Calculated properties

compound & space group & functional & formation energy [eV per atom] \\
\hline
niobium cobalt germanide Nb8Co7Ge8 & F-43m & DFT (r2SCAN) & -0.4 \\
strontium oxyapatite (Sr10O(PO4)6) & - & DFT (r2SCAN) & -3.1 \\
copper technetium oxide CuTcO4 & I-4 & DFT (r2SCAN) & -1.3 \\
Sr12GdBi10Cu12ScS36 & Pm & DFT (r2SCAN) & -1.2 \\